First-principles data

crystal; symmetry; case; method; remark; result
3R-InSe; -; Asᵢ defect, under the most favourable growth conditions for the dopant, Δμ_As = -0.14 eV relative to the elemental phase; r2SCAN+rVV10 with HSE06 band edges; "a lower state may be missing; not checked against measurements"; "formation energy (charge +1, Fermi level at VBM) 1.72 eV; formation energy (charge 0, Fermi level at VBM) 2.03 eV; formation energy (charge -1, Fermi level at VBM) 2.84 eV; midgap formation energy 2.03 eV"
h-BN; -; vanadium-on-boron substitution, dopant-favourable growth limit, (Δμ_V, Δμ_B) = (-0.96, -0.9) eV with respect to the elements; r2SCAN+rVV10 with HSE06 band edges; "not converged with the cell's size; an unsure finite-size correction; not checked against measurements"; formation energy (charge +2, Fermi level at VBM) 1.19 eV
rutile TiO₂; -; Liᵢ defect, under the most favourable growth conditions for the dopant, Δμ_Li = -1.84 eV relative to the elemental phase; r2SCAN with HSE06 band edges + a polaron self-interaction correction; "a lower state may be missing; not checked against measurements"; formation energy (charge 0, Fermi level at VBM) 0.82 eV
Ge4Se3S; P-1; B on Ge's site, an ordered alloy, on the 2i site with 3 Se neighbours at a mean 2.55 Å, in the growth that favours it most, with chemical potentials relative to the elements of -0.38 eV for B and 0 eV for Ge; r2SCAN+rVV10 with HSE06 band edges; not checked against measurements; "formation energy (charge +1, Fermi level at VBM) 1.09 eV; formation energy (charge -1, Fermi level at VBM) 3.06 eV; midgap formation energy 1.81 eV"
zinc-blende Ge₀.₅Si₀.₅; F4̄3m; Naᵢ defect, under the most favourable growth conditions for the dopant, Δμ_Na = -0.42 eV relative to the elemental phase; r2SCAN with HSE06 band edges; "a lower state may be missing; not checked against measurements"; "formation energy (charge +1, Fermi level at VBM) 1.27 eV; midgap formation energy 1.81 eV"
greenockite (CdS); -; Coᵢ defect, under the most favourable growth conditions for the dopant, Δμ_Co = 0 eV relative to the elemental phase; r2SCAN+rVV10 with HSE06 band edges; "a lower state may be missing; an unsure finite-size correction; not checked against measurements"; formation energy (charge +3, Fermi level at VBM) 0.21 eV
hafnon (HfSiO₄); -; Wᵢ defect, under the most favourable growth conditions for the dopant, Δμ_W = 0 eV relative to the elemental phase; r2SCAN with HSE06 band edges; "a lower state may be missing; an unsure finite-size correction; not checked against measurements"; "formation energy (charge +6, Fermi level at VBM) -9.51 eV; formation energy (charge +5, Fermi level at VBM) -8.06 eV; formation energy (charge +4, Fermi level at VBM) -4.88 eV; formation energy (charge +3, Fermi level at VBM) -2.94 eV; formation energy (charge -4, Fermi level at VBM) 32.58 eV"
3C-SiC; -; Naᵢ defect, under the most favourable growth conditions for the dopant, Δμ_Na = 0 eV relative to the elemental phase; r2SCAN with HSE06 band edges; "a lower state may be missing; not checked against measurements"; "formation energy (charge +1, Fermi level at VBM) 5.21 eV; midgap formation energy 6.32 eV"
hexagonal MoTe₂; -; Bi_{Te} defect, dopant-favourable growth limit, (Δμ_Bi, Δμ_Te) = (-0.14, -0.35) eV with respect to the elements; r2SCAN+rVV10 with HSE06 band edges + a hydrogenic model with r2SCAN's band mass; not checked against measurements; formation energy (charge 0, Fermi level at VBM) 1.59 eV
monoclinic As2Se3; P21/c; Ge on As's site, on the 4e site with 3 Se neighbours at a mean 2.42 Å, in the growth that favours it most, with chemical potentials relative to the elements of -0.44 eV for Ge and 0 eV for As; r2SCAN+rVV10 with HSE06 band edges; not checked against measurements; "formation energy (charge +1, Fermi level at VBM) 0.17 eV; formation energy (charge 0, Fermi level at VBM) 0.89 eV; formation energy (charge -1, Fermi level at VBM) 1.65 eV; midgap formation energy 0.65 eV"
monoclinic ZrO₂; P2₁/c; Si_{O} defect, at the 4e position with 3 Zr and 1 O nearest neighbours, average bond length 2.21 Å, under the growth conditions giving the lowest formation energy, Δμ(Si) = -0.02 eV, Δμ(O) = -4.64 eV vs. the elemental references; r2SCAN with HSE06 band edges; "an unsure finite-size correction; not checked against measurements"; "formation energy (charge +6, Fermi level at VBM) -15.68 eV; formation energy (charge +5, Fermi level at VBM) -12.45 eV; formation energy (charge +4, Fermi level at VBM) -10.06 eV; midgap formation energy -0.06 eV"
CuAu-ordered GaAlAs2; P-4m2; Rh on Ga's site, an ordered alloy, in the growth that favours it most, with chemical potentials relative to the elements of -1.3 eV for Rh and -0.68 eV for Ga; r2SCAN with HSE06 band edges; not checked against measurements; "formation energy (charge +2, Fermi level at VBM) 2.00 eV; formation energy (charge +1, Fermi level at VBM) 2.17 eV; formation energy (charge 0, Fermi level at VBM) 2.73 eV; formation energy (charge -1, Fermi level at VBM) 3.66 eV; formation energy (charge -2, Fermi level at VBM) 5.46 eV; midgap formation energy 2.73 eV"
sinoite (Si₂ON₂); -; As_{N} defect, dopant-favourable growth limit, (Δμ_As, Δμ_N) = (-0.09, -2.18) eV with respect to the elements; r2SCAN with HSE06 band edges; "not converged with the cell's size; not checked against measurements"; "formation energy (charge +1, Fermi level at VBM) 1.99 eV; formation energy (charge 0, Fermi level at VBM) 3.01 eV; formation energy (charge -1, Fermi level at VBM) 9.09 eV; formation energy (charge -2, Fermi level at VBM) 14.19 eV; midgap formation energy 3.01 eV"
diamond (C); -; Feᵢ defect, using elemental reference phases for the atomic chemical potentials; HSE06; "a lower state may be missing; a hybrid suits this metal reservoir poorly; not checked against measurements"; formation energy (charge -2, Fermi level at VBM) 23.74 eV
B-Ta₂O₅; -; Si_{O} defect, 4e site, 2 × Ta at avg. 1.91 Å, most favorable growth limit for this defect, Δμ(Si) = -0.85 eV, Δμ(O) = -4.1 eV vs. the elements; r2SCAN with HSE06 band edges; "a lower state may be missing; not checked against measurements"; "formation energy (charge +4, Fermi level at VBM) -11.53 eV; formation energy (charge +2, Fermi level at VBM) -3.98 eV"
beta-Ga₂O₃; C2/m; As_{O} defect, Wyckoff position 4i, 3-fold coordinated by Ga at 1.87 Å on average, chemical potentials chosen to minimize the formation energy, μ_As = 0 eV and μ_O = -2.88 eV referenced to the elements; r2SCAN with HSE06 band edges; not checked against measurements; "formation energy (charge +2, Fermi level at VBM) -0.44 eV; formation energy (charge +1, Fermi level at VBM) 0.96 eV; formation energy (charge -1, Fermi level at VBM) 8.15 eV; midgap formation energy 3.06 eV"
trigonal YOF; -; Mo_{Y} defect, dopant-favourable growth limit, (Δμ_Mo, Δμ_Y) = (-0.47, -5.5) eV with respect to the elements; r2SCAN with HSE06 band edges; not checked against measurements; "formation energy (charge -3, Fermi level at VBM) 19.52 eV; midgap formation energy 1.44 eV"
diamond cubic Si; Fd-3m; Er on Si's site, with the pure elements as reservoirs; HSE06; "not converged with the cell's size; the guest's 4f shell is frozen; not checked against measurements"; "formation energy (charge +1, Fermi level at VBM) 2.24 eV; formation energy (charge 0, Fermi level at VBM) 2.60 eV"
cuprite (Cu₂O); -; W_{Cu} defect, dopant-favourable growth limit, (Δμ_W, Δμ_Cu) = (-4.55, 0) eV with respect to the elements; r2SCAN with HSE06 band edges; not checked against measurements; "formation energy (charge +2, Fermi level at VBM) 5.71 eV; formation energy (charge +1, Fermi level at VBM) 5.44 eV; formation energy (charge 0, Fermi level at VBM) 6.66 eV; formation energy (charge -1, Fermi level at VBM) 8.08 eV; midgap formation energy 6.46 eV"
rutile MgF₂; P4₂/mnm; N_{F} defect, dopant-favourable growth limit, (Δμ_N, Δμ_F) = (-1.03, -5.29) eV with respect to the elements; r2SCAN with HSE06 band edges; not checked against measurements; "formation energy (charge +2, Fermi level at VBM) -0.20 eV; formation energy (charge +1, Fermi level at VBM) 1.93 eV; formation energy (charge 0, Fermi level at VBM) 4.34 eV; formation energy (charge -1, Fermi level at VBM) 10.53 eV; formation energy (charge -2, Fermi level at VBM) 18.94 eV; midgap formation energy 4.34 eV"
rock-salt MgO; -; B_{O} defect, using elemental reference phases for the atomic chemical potentials; HSE06; not checked against measurements; formation energy (charge -2, Fermi level at VBM) 21.78 eV
ordered Ge₀.₂₅Si₀.₇₅; P4̄m2; Arᵢ defect, atomically ordered alloy, growth limit most favourable to defect formation, argon chemical potential of 0 eV measured from the element; r2SCAN with HSE06 band edges; "a lower state may be missing; not checked against measurements"; "formation energy (charge 0, Fermi level at VBM) 6.14 eV; midgap formation energy 6.14 eV"
monoclinic HfO2; P21/c; W on Hf's site, with the pure elements as reservoirs; HSE06; "a hybrid suits this metal reservoir poorly; not checked against measurements"; formation energy (charge -2, Fermi level at VBM) 16.90 eV
cubic Sc₂O₃; Ia3̄; Zr_{Sc} defect, 8a site, 6-fold coordinated by O, average neighbour distance 2.12 Å, at the chemical potentials giving the lowest formation energy, μ_Zr = -0.41 eV and μ_Sc = -1.53 eV referenced to the elements; r2SCAN with HSE06 band edges; not checked against measurements; "formation energy (charge +1, Fermi level at VBM) -4.18 eV; formation energy (charge -1, Fermi level at VBM) 5.84 eV; midgap formation energy -1.34 eV"
ferroelectric LiTaO₃; R3c; In_{Li} defect, dopant-favourable growth limit, (Δμ_In, Δμ_Li) = (0, -2.22) eV with respect to the elements; r2SCAN with HSE06 band edges; not checked against measurements; "formation energy (charge +2, Fermi level at VBM) -6.68 eV; formation energy (charge 0, Fermi level at VBM) 3.38 eV; midgap formation energy -1.25 eV"
ZnInGaO4; R3m; Cd on Ga's site, in the growth that favours it most, with chemical potentials relative to the elements of -1.54 eV for Cd and -3.76 eV for Ga; r2SCAN with HSE06 band edges; "not converged with the cell's size; not checked against measurements"; "formation energy (charge +1, Fermi level at VBM) 2.78 eV; formation energy (charge -1, Fermi level at VBM) 3.00 eV; midgap formation energy 1.48 eV"
HfZrO4; Cmmm; interstitial W, in the growth that favours it most, with chemical potentials relative to the elements of 0 eV for W; r2SCAN with HSE06 band edges; "a lower state may be missing; an unsure finite-size correction; not checked against measurements"; "formation energy (charge +6, Fermi level at VBM) -12.75 eV; formation energy (charge +5, Fermi level at VBM) -10.48 eV; formation energy (charge +4, Fermi level at VBM) -8.03 eV; midgap formation energy 2.57 eV"
2H-MoS₂; P6₃/mmc; Co_{Mo} defect, dopant-favourable growth limit, (Δμ_Co, Δμ_Mo) = (-0.9, -2.31) eV with respect to the elements; r2SCAN+rVV10 with HSE06 band edges; not checked against measurements; "formation energy (charge +1, Fermi level at VBM) 2.71 eV; formation energy (charge 0, Fermi level at VBM) 2.77 eV; formation energy (charge -1, Fermi level at VBM) 3.45 eV; formation energy (charge -2, Fermi level at VBM) 4.47 eV; formation energy (charge -3, Fermi level at VBM) 6.26 eV; midgap formation energy 2.71 eV"
ferroelectric LiNbO3; R3c; Si on Li's site, in the growth that favours it most, with chemical potentials relative to the elements of -1.95 eV for Si and -2.02 eV for Li; r2SCAN with HSE06 band edges + a polaron self-interaction correction; not checked against measurements; formation energy (charge +2, Fermi level at VBM) -6.12 eV
cubic InAs; F4̄3m; Naᵢ defect, under the most favourable growth conditions for the dopant, Δμ_Na = -0.7 eV relative to the elemental phase; r2SCAN+rVV10 with HSE06 band edges; "a lower state may be missing; not checked against measurements"; "formation energy (charge +1, Fermi level at VBM) -0.11 eV; midgap formation energy 0.10 eV"
ordered Ga₀.₁₂₅Al₀.₈₇₅N; Cm; Sn_{Al} defect, ordered alloy, 4b site with 4 N nearest neighbors at an average distance of 1.89 Å, under the growth conditions most favorable for the defect, Δμ_Sn = 0 eV and Δμ_Al = -2.23 eV relative to the elemental phases; r2SCAN with HSE06 band edges; not checked against measurements; "formation energy (charge +1, Fermi level at VBM) -0.69 eV; formation energy (charge -1, Fermi level at VBM) 8.26 eV; formation energy (charge -2, Fermi level at VBM) 14.05 eV; midgap formation energy 1.92 eV"
zinc-blende GaAs; F-43m; Se on As's site, in the growth that favours it most, with chemical potentials relative to the elements of -1.38 eV for Se and -0.9 eV for As; r2SCAN with HSE06 band edges + a hydrogenic model with r2SCAN's band mass; not checked against measurements; formation energy (charge 0, Fermi level at VBM) 1.05 eV